tetragonal BaCa3Zn2 (space group P4mm) | DFT-r2SCAN | V/N: 33.0 A^3/atom
cubic ScIrCo4 (space group F-43m) | HISS | V/N: 13.6 A^3/atom